Calculated properties

Within r2SCAN, SrCuOCl2 [C2/c] is found to have a density of 3.25 g/cm³ and a cohesive energy of 4.00 eV/atom. Within r2SCAN+rVV10, Ga(OH)3 [R3c] is found to have a density of 3.92 g/cm³ and a cohesive energy of 4.11 eV/atom. When Ga(OH)3 (söhngeite) is measured, the density is 3.84 g/cm³. the lead oxide PbO [Pmn21] was studied in rev-vdW-DF2, where its density equals 9.60 g/cm³ and its energy above competing phases equals 25 meV/atom. As measured, PbO (phase not stated) has a density of 9.53 g/cm³ (specific gravity; yellow lead oxide, sold as litharge). Within r2SCAN+U, Br2Cl2FeNi [Imma] is found to have a density of 4.07 g/cm³. Within r2SCAN, the uranium nickel phosphide U3Ni2P2 [C2/m] is found to have a density of 10.30 g/cm³, an energy above competing phases of 172 meV/atom, a cohesive energy of 5.36 eV/atom and a states at Fermi level of 1.27 per eV per atom. the molybdenum nitride MoN [Pnma] was studied in PBEsol, where its density equals 9.30 g/cm³ and its states at Fermi level equals 0.43 per eV per atom. Measurements on MoN (hexagonal) find a density of 9.18 g/cm³ (theoretical (full) density). the cobalt iron chloride CoFeCl4 [Imma] was studied in r2SCAN+U, where its density equals 3.22 g/cm³ and its energy above competing phases equals 8 meV/atom. the cesium tantalum sulfide CsTaS3 [Cmc21] was studied in r2SCAN+rVV10, where its density equals 4.94 g/cm³, its energy above competing phases equals -41 meV/atom and its cohesive energy equals 5.04 eV/atom.